DFT results

Within PBEsol, Ti₂MoZr₆N₃ [C2/m] (-1% uniaxial strain along [010]) is found to have a lowest zone-centre optic mode frequency (negative when imaginary) of 79.98 cm^-1.
ScGeSe3 [Cmc21] (+1% biaxial strain in the (010) plane) was studied in rVV10, where its lowest zone-centre optic mode frequency (negative when imaginary) equals 29.82 cm^-1.
Hf₄CN [Cmmm] was studied in HSE06, where its lowest zone-centre optic mode frequency (negative when imaginary) equals 53.21 cm^-1.
ScMgLa₂ [Pmm2] was studied in PBEsol, where its lowest zone-centre optic mode frequency (negative when imaginary) equals 51.13 cm^-1.
Zn2La2CuAgP4 [Cm] was studied in r2SCAN, where its lowest zone-centre optic mode frequency (negative when imaginary) equals 70.95 cm^-1.
LuSbI₆ [C2] was studied in SevenNet-0+D3(BJ) (machine-learned potential), where its lowest zone-centre optic mode frequency (negative when imaginary) equals 30.97 cm^-1.
Within PBEsol, BeZnTe₂ [P3m1] (-1.5% biaxial strain in the (0001) plane) is found to have a lowest zone-centre optic mode frequency (negative when imaginary) of 50.68 cm^-1, a lattice thermal conductivity at 300 K, averaged over x, y and z of 21.15 W/(m·K), a κ_lat ⊥ c at 300 K of 22.94 W/(m·K), a c-axis lattice thermal conductivity at 300 K of 17.58 W/(m·K) and a lattice thermal conductivity (κxx + κyy + κzz)/3 at 300 K with one isotope per element of 23.17 W/(m·K).
VNIF₃ [P-1] was studied in PET-MAD-S 1.6+D3(BJ) (machine-learned potential), where its lowest zone-centre optic mode frequency (negative when imaginary) equals 49.07 cm^-1.